Computed values

## hydroxylated rutile SnO2(110), with 4.7 terminal OH and 4.7 bridging OH per nm², reaction OH* + H2S → SH* + H2O (surface group's replacement), 1.29 nm² cell
r²SCAN+rVV10 results
remark: sensitive to the slab's thickness
Bader atomic charge Q(Sn) of the reacting atom in the transition-state structure: 2.48 e
Bader atomic charge Q(O) of the reacting atom in the transition-state structure: -1.28 e
Bader atomic charge Q(S) of the reacting atom in the transition-state structure: -0.53 e
Bader atomic charge Q(H) of the reacting atom in the transition-state structure: 0.59 e